{"compound": "TlInZrBr6", "space_group": "No. 146", "method": "DFT (LDA)", "remark": "doubtful: it includes the strain energy of another functional's geometry", "energy of mixing ΔE_mix (reference states: Tl2ZrBr6 and In2ZrBr6, both in space group R-3) [meV/atom]": 0.267}